First-principles data

Br-covered Si(100) at 13.5 Br atoms/nm², starting from the clean p(2×2) buckled-dimer surface, reaction HBr(g) → Br(surface) + 1/2 H2(g), simulation cell with a 1.18 nm² cross-section parallel to the surface; r2SCAN+rVV10 (remark: this method missed its lab check on metals; a rebuilt layer, which a real surface needn't reach); mean reaction energy between zero coverage and this coverage -1.23 eV
adsorbed CH$_{3}$F on bare Mo(110), non-dissociative adsorption, θ = 0.89 nm⁻²; rev-vdW-DF2 (remark: the same calculation in r2SCAN+rVV10 missed its lab check); adsorbate binding energy E$_{b}$ (more negative = stronger binding) -0.34 eV
Cl at the Σ9 (221)[1-10] symmetric tilt grain boundary in fcc Rh, 1.15 solute atoms per nm²; DFT (r2SCAN) (remark: this method missed its lab check); solute segregation energy from its most stable site in bulk Rh to the most favourable segregation site (negative for exothermic segregation) -1.24 eV
ZnTe (zinc telluride) (space group F$\bar{4}$3m, No. 216), 90° Shockley partials, 1/6⟨112⟩(111) slip system, line along ⟨110⟩, most stable core structure found, dipole array with a core–core distance of 20 Å; DFT (r2SCAN) (remark: not checked against measurements); lower bound of the signed atomic volume change (Voronoi, vs. bulk) at the tellurium core -3.8 %; max[(V$_{Voronoi}$ − V$_{bulk}$)/V$_{bulk}$] over atoms at the Te core 8.0 %
wurtzite AlN doped with 8.33% La on the cation sites, (0001) film, +3% biaxial strain, one Al$_{44}$La$_{4}$N$_{48}$ SQS; r2SCAN+rVV10; CN_eff(Al) 3.9; d$_{mean}$(Al), bond length 1.929 Å; CN_eff(La) 4.3; d$_{mean}$(La), bond length 2.355 Å; CN_eff(N) 3.7; d$_{mean}$(N), bond length 1.935 Å
alpha-quartz silicon dioxide (space group P3$_{2}$21, No. 154), Fe dopant on a Si site, charge -2, spin 2, about C2 symmetry, nucleus: O with 2 Si at 1.61 to 1.65 Å, 4.35 Å from the atom with the most spin, mean of 2 alike; r2SCAN on HSE06 geometries; e²qQ/h for ¹⁷O -4.66 MHz; local spin population from Voronoi analysis 0.003 electrons
SiF overlayer on CsCl-structured RuSi(110) with both Ru and Si exposed, 0.97 nm² of surface per periodic cell; optB88-vdW//rev-vdW-DF2 (remark: not checked against measurements; the surface itself rearranges; at best metastable in rev-vdW-DF2; a forced packing, past saturation); average formation energy per adsorbate at a coverage of 15.4 nm⁻², relative to gas-phase HF, SiH$_{4}$ and H$_{2}$ -0.90 eV
loss of one Br atom from adsorbed MoOBr$_{4}$ to the surface, forming MoOBr$_{3}$* and Br*, on Si-terminated MoSi$_{2}$(112) in the tetragonal phase; RPBE//rev-vdW-DF2 (remark: the surface itself rearranges; further bonds break past the saddle); activation energy from the adsorbed reactant 0.11 eV